* the gas-phase reaction Si(CH3)3(OCH3) + cyclo[NHSiH2NHSiH2] → Si(CH3)3(cyclo[NSiH2NHSiH2]) + CH3OH, second reactant: a molecular model of a silazane ring of two Si; surface modeled: silicon nitride: ωB97X-D3(BJ) bond length r(Si–O) (reactant 1, reacting bond) 1.66 Å, MBO(Si–O) for the reacting bond in the first reactant 1.12, Hirshfeld partial charge on the Si atom of the first reactant 0.43 e
* bare Ru(0001) vs. methylated a-SiO2 as a SiOCH model (2.8 nm⁻² Si-CH3, 1.4 nm⁻² OH), initial uptake of tricarbonyl(trimethylenemethane)ruthenium after the inhibitor 1-hexyne (100 Pa; a full layer wherever it stays), precursor pressure of 10 Pa: transition-state theory on rev-vdW-DF2//r2SCAN+rVV10 (no better than guessing on published processes) (remark: this method missed its lab check on sticking probabilities; first steps on ideal surfaces, not a film's selectivity; one patch of a glass that a learned potential made; the slab may have a lower form; this approach missed its lab check on selectivity; uptake on Ru(0001) may be too low; uptake on SiOCH may be too low) log10 of the relative uptake rate on Ru(0001) versus SiOCH at 150 °C -87.9
* Σ51 (551)[1-10] symmetric tilt grain boundary in fluorite CoSi2: DFT (r2SCAN) (remark: may include another fault beside the boundary; a lower structure may exist; may depend on the cell's size) minimum Co-Co distance 2.89 Å, nearest-neighbour Co–Si spacing (minimum) 2.21 Å, minimum Si-Si distance 2.33 Å
* gaseous TaCl2⁺, triplet, cation of: tantalum dichloride: r2SCAN-D4//ωB97X-D3(BJ) (remark: the singlet is spin-contaminated, so the true gap is probably about twice this) electronic energy difference (singlet minus triplet) 0.18 eV
* copper (111) substrate carrying an adsorbed layer of atomic zinc, 0.9 nm² surface supercell: rev-vdW-DF2 (remark: lies above a mixture of thinner and denser layers in rev-vdW-DF2) work function at a coverage of 4.4 per nm² 4.51 eV, Δq_Bader per adsorbate (mean, negative for electron gain) at 4.4 nm⁻² 0.11 e, work function at a coverage of 6.7 per nm² 4.46 eV, Δq_Bader per adsorbate (mean, negative for electron gain) at 6.7 nm⁻² 0.10 e, work function at a coverage of 8.9 per nm² 4.52 eV, Δq_Bader per adsorbate (mean, negative for electron gain) at 8.9 nm⁻² 0.07 e
* gas-phase dissociative electron attachment e⁻ + HfCl3(NEt2) → HfCl3 + NEt2⁻: ωB97M-V//ωB97X-D3(BJ) (remark: not checked against measurements) E_th (thermochemical, 0 K) 3.56 eV
* H_O in a-GaZnO (Ga:Zn = 1:1), at E_F = E_CBM, against ½O2 and ½H2: HISS (remark: a learned potential made the glass; not checked against measurements) standard deviation of the formation energy over sites, charge state +1 0.41 eV
* silicon dangling bond back-bonded to three silicon atoms near the interface of SiO2 with Si(001), 0.7 Å into the Si from interface 2, total charge 0, reaction: Si• + H2 → Si-H + H: HISS (remark: one path at one site in one model; the released atom ends up bonded, not free; an end point may not be fully relaxed; the path dips below its end; the same calculation in HSE06 missed its lab check) energy change from the isolated neutral dangling bond and gaseous H2 to the final state 0.15 eV
* amorphous InGaZnO4 of low density (5.24 g/cm³), H atom (neighbours Ga at 1.57 Å (which has 3 O); nearest O at 2.40 and 2.65 Å) at interstitial H (charge -1; as H on metal; nearest metals Ga at 1.6 Å, Ga at 2.5 Å, In at 2.7 Å, Ga at 3.2 Å and Ga at 3.8 Å): HSE06 on r2SCAN geometries (remark: such values missed their lab check, which had only other elements; a learned potential made the glass; usually not the lowest form at this charge) C_Q (e²qQ/h) of ²H 0.078 MHz, quadrupolar asymmetry 0.02
* vacant O site in amorphous Ga–Zn oxide (Ga:Zn = 5:1), number of atoms: 174, sample index: 7: HISS + transition-state theory with r2SCAN prefactors (remark: a learned potential made the glass; not checked against measurements; the highest saddle's energy is only estimated) defect diffusivity at 100 °C in charge state +2, as log10(D in cm²/s) -20.6, defect diffusivity at 200 °C in charge state +2, as log10(D in cm²/s) -16.7, defect diffusivity at 300 °C in charge state +2, as log10(D in cm²/s) -14.2, defect diffusivity at 400 °C in charge state +2, as log10(D in cm²/s) -12.5
* vapor-phase conversion of TiF4 and SiH3 into TiF3 and SiH3F by an abstraction mechanism: ωB97M-V//ωB97X-D3(BJ) (remark: this method missed its lab check on transition metals' reaction enthalpies) H(products) − H(reactants) at 298 K -95.1 kJ/mol, ΔG of reaction at 100 °C and 1 bar -101.1 kJ/mol, ΔG of reaction at 200 °C and 1 bar -102.3 kJ/mol, ΔG of reaction at 300 °C and 1 bar -103.3 kJ/mol, ΔG of reaction at 400 °C and 1 bar -104.2 kJ/mol
* gas-phase dipolar dissociation e⁻ + Mo(C2H4)(CO) → Mo(CO)⁻ + C2H4⁺ + e⁻: ωB97M-V//ωB97X-D3(BJ) (remark: not checked against measurements; a ground state's spin is unsure; spin-contaminated) E_th (thermochemical, 0 K) 10.88 eV